indium sulfide InS, freestanding sheet, uniaxially strained by +1.2% along a shortest lattice vector; r²SCAN; electron band mass 0.26 m_e
cadmium vanadium oxide Cd₂V₂O₇ (space group C2/m, #12), ε_biax = -1.2% in the (001) plane; PBEsol; electron band mass 1.51 m_e
ordered Sc₀.₅In₀.₅N (space group R3̄m, #166), at 4 gigapascals; r²SCAN; lowest q = 0 optical phonon frequency ν_opt (minus sign if imaginary) 145.9 1/cm; mean high-frequency relative permittivity 8.021; static refractive index n(0) averaged over directions 2.832; birefringence (ne − no) -0.077
tin carbide SnC (space group P6₃mc, #186); WC (remark: doubtful: it includes the strain energy of another functional's geometry); E_f 0.81 eV/atom
ordered Si₁.₅Ge₀.₅C (space group Imm2, #44), -3% equibiaxial strain in (001), other strain components zero; r²SCAN; average nearest-neighbor distance 1.952 Å; min. Si–1NN distance 1.885 Å; distance from Si to its farthest first-shell neighbor 1.898 Å
HfPtS₂Se₂ (space group P2/m, #10); r²SCAN; hole eff. mass (directional harmonic avg.) 0.516 m_e
intermetallic Mo₉PtRuCu (space group P4mm, #99); MACE-MPA-0 (machine-learned potential); E_f 0.10 eV/atom
ordered Hf₀.₅Zr₀.₅GeO₄ (space group I4̄, #82), under uniaxial strain of -1% in the [110] direction; PBE; strain energy per atom 0.934 meV per atom; uniaxial stress σ (positive in tension) -2.644 GPa